LC-ωPBE-D3(BJ)/SMD//B3LYP-D4 gives the reaction between NH3 and Ti(OH)3(NHTi(OH)3) in water yielding two equivalents of Ti(OH)3(NH2) (undissociated solutes at 1 mol L⁻¹ in pure water, no explicit solvent molecules) (remark: checked against only a few measurements) a ΔG_rxn at 25 °C of -65.0 kJ mol⁻¹.
PBE0-D3(BJ)/SMD//B3LYP-D4 gives the aq. reaction producing SiH3(OH) + SiF2(OH)2 from HF + SiF(OH)2(OSiH3) (undissociated solutes at 1 mol L⁻¹ in pure water, no explicit solvent molecules) (remark: checked against only a few measurements; the continuum hydrates HF too weakly) a ΔG_rxn at 25 °C of -23.9 kJ mol⁻¹.
PBE0-D3(BJ)/SMD//B3LYP-D4 predicts that the aq. reaction producing NH3 + GaF(OH)2(H2O) from HF + Ga(OH)2(NH2)(H2O) (undissociated solutes at 1 mol L⁻¹ in pure water, no explicit solvent molecules) (remark: checked against only a few measurements; the continuum hydrates HF too weakly) has a ΔG_rxn at 25 °C of 3.0 kJ mol⁻¹.
LC-ωPBE-D3(BJ)/SMD//B3LYP-D4 predicts that the aq. reaction producing H2O + SiF2(OH)(GeH3) from SiHF2(GeH3) + H2O2 (undissociated solutes at 1 mol L⁻¹ in pure water, no explicit solvent molecules) (remark: checked against only a few measurements) has a ΔG_rxn at 25 °C of -452.8 kJ mol⁻¹.
ωB97M-V/SMD//B3LYP-D4 predicts that the aq. reaction producing H2O + SiH(GeH3)(SiH3)(OSiH3) from H2O2 + SiH(GeH3)(SiH3)2 (undissociated solutes at 1 mol L⁻¹ in pure water, no explicit solvent molecules) (remark: checked against only a few measurements) has a ΔG_rxn at 25 °C of -479.7 kJ mol⁻¹ and an electronic reaction energy of -494.3 kJ mol⁻¹.
PBE0-D3(BJ)/SMD//B3LYP-D4 predicts that the aqueous reaction HF + Zn(OH)(OIn(OH)2(H2O))(H2O)2 → InF(OH)2(H2O) + Zn(OH)2(H2O)2 (undissociated molecules at 1 mol/L in pure water, no explicit solvent) (remark: checked against only a few measurements; the continuum hydrates HF too weakly) has a ΔG_rxn at 25 °C of 24.1 kJ mol⁻¹.
r2SCAN-D4/SMD//B3LYP-D4 gives the aq. reaction producing GeF3(GeH3) + H2 from HF + GeHF2(GeH3) (undissociated solutes at 1 mol L⁻¹ in pure water, no explicit solvent molecules) (remark: checked against only a few measurements; the continuum hydrates HF too weakly) a ΔG_rxn at 25 °C of -55.5 kJ mol⁻¹.
LC-ωPBE-D3(BJ)/SMD//B3LYP-D4 gives the aqueous reaction HF + Ge(OH)3(SGeH3) → GeF(OH)3 + SH(GeH3) (undissociated molecules at 1 mol/L in pure water, no explicit solvent) (remark: checked against only a few measurements; the continuum hydrates HF too weakly) a ΔG_rxn at 25 °C of -17.7 kJ mol⁻¹.
ωB97M-V/C-PCM//B3LYP-D4 gives the transformation of Sn(OH)3(OIn(OH)2(H2O)) into In(OH)3(H2O) and SnF(OH)3 by reaction with HF under aqueous conditions (undissociated solutes at 1 mol L⁻¹ in pure water, no explicit solvent molecules) (remark: checked against only a few measurements) a ΔG_rxn at 25 °C of -17.2 kJ mol⁻¹.
ωB97M-V/C-PCM//B3LYP-D4 predicts that the aq. reaction producing CH3COOH + SiHF2(OGeH3) from CH3C(O)OOH + SiHF2(GeH3) (undissociated solutes at 1 mol L⁻¹ in pure water, no explicit solvent molecules) (remark: checked against only a few measurements) has a ΔG_rxn at 25 °C of -479.6 kJ mol⁻¹.
ωB97M-V/SMD//B3LYP-D4 predicts that the solution-phase reaction H3PO4 + Si(OH)3(OSiF3) → Si(OH)3(OP(O)(OH)2) + SiF3(OH) (solvent: water) (undissociated solutes at 1 mol L⁻¹ in pure water, no explicit solvent molecules) (remark: checked against only a few measurements) has a ΔG_rxn at 25 °C of 6.7 kJ mol⁻¹ and an electronic reaction energy of 5.2 kJ mol⁻¹.
ωB97M-V/C-PCM//B3LYP-D4 predicts that the aqueous reaction CH3COOH + In(OH)2(PH2)(H2O) → In(OH)2(OC(O)(CH3))(H2O) + PH3 (undissociated solutes at 1 mol L⁻¹ in pure water, no explicit solvent molecules) (remark: checked against only a few measurements) has a ΔG_rxn at 25 °C of 0.9 kJ mol⁻¹.
r2SCAN-D4/SMD//B3LYP-D4 gives the aq. reaction producing ZrF3Cl + Zr(OH)4 from HCl + Zr(OH)3(OZrF3) (undissociated solutes at 1 mol L⁻¹ in pure water, no explicit solvent molecules) (remark: checked against only a few measurements) a ΔG_rxn at 25 °C of -5.5 kJ mol⁻¹.
r2SCAN-D4/SMD//B3LYP-D4 predicts that the solution-phase reaction H3PO4 + SiH(SiH3)3 → P(O)(OH)2(OSiH(SiH3)2) + SiH4 (solvent: water) (undissociated solutes at 1 mol L⁻¹ in pure water, no explicit solvent molecules) (remark: checked against only a few measurements) has a ΔG_rxn at 25 °C of -47.1 kJ mol⁻¹.
ωB97M-V/C-PCM//B3LYP-D4 gives the aq. reaction producing GeHF(OH)2 + SiH4 from HF + GeH(OH)2(SiH3) (undissociated solutes at 1 mol L⁻¹ in pure water, no explicit solvent molecules) (remark: checked against only a few measurements) a ΔG_rxn at 25 °C of -67.5 kJ mol⁻¹.
r2SCAN-D4/SMD//B3LYP-D4 gives the Si(NH2)2(OSiH3)(NHSiH3) + H3PO4 reaction leading to SiH3(NH2) + Si(NH2)2(OSiH3)(OP(O)(OH)2) in an aqueous medium (undissociated solutes at 1 mol L⁻¹ in pure water, no explicit solvent molecules) (remark: checked against only a few measurements) a ΔG_rxn at 25 °C of -62.4 kJ mol⁻¹.
DLPNO-CCSD(T)/CBS//B3LYP-D4 plus ωB97M-V/SMD solvation predicts that the aqueous reaction H3PO4 + Si(OH)3(OHfF3) → P(O)(OH)2(OHfF3) + Si(OH)4 (undissociated molecules at 1 mol/L in pure water, no explicit solvent) (remark: checked against only a few measurements) has a ΔG_rxn at 25 °C of -3.4 kJ mol⁻¹.
LC-ωPBE-D3(BJ)/SMD//B3LYP-D4 predicts that the aqueous reaction H2O + Si(OH)(SiH3)3 → Si(OH)2(SiH3)2 + SiH4 (undissociated molecules at 1 mol/L in pure water, no explicit solvent) (remark: checked against only a few measurements) has a ΔG_rxn at 25 °C of -84.8 kJ mol⁻¹.
PBE0-D3(BJ)/SMD//B3LYP-D4 gives the aq. reaction producing H2O + SiF(OH)2(OSiH3) from H2O2 + SiF(OH)2(SiH3) (undissociated solutes at 1 mol L⁻¹ in pure water, no explicit solvent molecules) (remark: checked against only a few measurements) a ΔG_rxn at 25 °C of -519.2 kJ mol⁻¹.
r2SCAN-D4/SMD//B3LYP-D4 gives the aqueous reaction Si(NH2)3(N(SiH3)2) + H3PO4 → Si(NH2)3(OP(O)(OH)2) + SiH3(NHSiH3) (undissociated solutes at 1 mol L⁻¹ in pure water, no explicit solvent molecules) (remark: checked against only a few measurements) a ΔG_rxn at 25 °C of -80.7 kJ mol⁻¹.
PBE0-D3(BJ)/SMD//B3LYP-D4 predicts that the aq. reaction producing Si(OH)3(ONH2) + SiH3(OH) from NH2OH + Si(OH)3(OSiH3) (undissociated solutes at 1 mol L⁻¹ in pure water, no explicit solvent molecules) (remark: checked against only a few measurements) has a ΔG_rxn at 25 °C of 20.6 kJ mol⁻¹.
LC-ωPBE-D3(BJ)/SMD//B3LYP-D4 predicts that the aq. reaction producing SiF2Br(SiH3) + SiH3Br from Br2 + SiF2(SiH3)2 (undissociated solutes at 1 mol L⁻¹ in pure water, no explicit solvent molecules) (remark: checked against only a few measurements) has a ΔG_rxn at 25 °C of -293.8 kJ mol⁻¹.
LC-ωPBE-D3(BJ)/SMD//B3LYP-D4 gives the aqueous reaction H2O + H14OSi9 (SMILES O[Si]12[SiH2][SiH]3[SiH2][SiH]([SiH2][SiH]1[SiH2]3)[SiH2]2) → H16O2Si9 (SMILES O[Si]1(O)[SiH2][SiH]2[SiH2][SiH2][SiH2][SiH]([SiH2]2)[SiH2]1) (undissociated solutes at 1 mol L⁻¹ in pure water, no explicit solvent molecules) (remark: checked against only a few measurements) a ΔG_rxn at 25 °C of -63.1 kJ mol⁻¹.
PBE0-D3(BJ)/SMD//B3LYP-D4 gives the aqueous reaction Si(OCH3)3(CH2OC(O)(CH2CH2CH3)) + H2O → Si(OH)(OCH3)2(CH2OC(O)(CH2CH2CH3)) + CH3OH (undissociated solutes at 1 mol L⁻¹ in pure water, no explicit solvent molecules) (remark: checked against only a few measurements) a ΔG_rxn at 25 °C of -13.3 kJ mol⁻¹.